According to r2SCAN+rVV10, 5-atom Co cluster on the TiN(111) surface terminated with a monolayer of NH substituting for the next N layer (lowest heaped or upright form) (remark: an idealized termination) has a d_min(Co-Co) in the cluster of 2.44 Å, a min. distance to a surface nitrogen atom of 1.88 Å, a Bader net charge on the supported cluster (positive = electron-deficient) of 1.70 e, a net Hirshfeld spin moment of the cluster of 1.1 μB and a cluster/support interaction energy with the isolated cluster kept at its adsorbed geometry (positive for attraction) of 7.41 eV. At the r2SCAN+rVV10 level, 2-atom Co cluster on the Ag(111) surface (lowest flat-lying form) shows a d_min(Co-Co) in the cluster of 2.36 Å, a min. distance to a surface silver atom of 2.55 Å, a Bader net charge on the supported cluster (positive = electron-deficient) of 0.31 e, a net Hirshfeld spin moment of the cluster of 4.2 μB and a cluster/support interaction energy with the isolated cluster kept at its adsorbed geometry (positive for attraction) of 3.74 eV. According to r2SCAN+rVV10, the clean MgO(100) surface with an adsorbed Co_4 cluster (lowest flat-lying form) (remark: the flat form isn't level) has a d_min(Co-Co) in the cluster of 2.23 Å, a min. distance to a surface oxygen atom of 2.01 Å, a Bader net charge on the supported cluster (positive = electron-deficient) of -0.25 e, a net Hirshfeld spin moment of the cluster of 9.6 μB and a cluster/support interaction energy with the isolated cluster kept at its adsorbed geometry (positive for attraction) of 3.03 eV. According to r2SCAN+rVV10, 3-atom Co cluster on the clean buckled-dimer Si(100)-p(2×2) surface (lowest flat-lying form) (remark: the flat form isn't level) has a d_min(Co-Co) in the cluster of 2.33 Å, a min. distance to a surface silicon atom of 2.19 Å, a Bader net charge on the supported cluster (positive = electron-deficient) of 0.06 e, a net Hirshfeld spin moment of the cluster of 6.0 μB and a cluster/support interaction energy with the isolated cluster kept at its adsorbed geometry (positive for attraction) of 7.14 eV. At the r2SCAN+rVV10 level, 4-atom Co cluster on the Mo(110) surface (lowest flat-lying form) shows a d_min(Co-Co) in the cluster of 2.48 Å, a min. distance to a surface molybdenum atom of 2.41 Å, a Bader net charge on the supported cluster (positive = electron-deficient) of -0.79 e, a net Hirshfeld spin moment of the cluster of 7.8 μB and a cluster/support interaction energy with the isolated cluster kept at its adsorbed geometry (positive for attraction) of 11.69 eV. At the GGA-PBEsol level, Co_2 cluster on bare TaN(100) with a distorted cubic structure of the substrate (lowest flat-lying form) (remark: a soft, vacancy-free slab, unlike the real crystal) shows a d_min(Co-Co) in the cluster of 2.32 Å, a min. distance to a surface nitrogen atom of 1.77 Å, a Bader net charge on the supported cluster (positive = electron-deficient) of -0.32 e, a net Hirshfeld spin moment of the cluster of 1.2 μB and a cluster/support interaction energy with the isolated cluster kept at its adsorbed geometry (positive for attraction) of 6.13 eV.